Crystal, Space group, Case, Method, IS (119Sn) [mm/s]
Sn3RuMoO4, R3m, element: Sn, "r2SCAN, calibrated", 2.77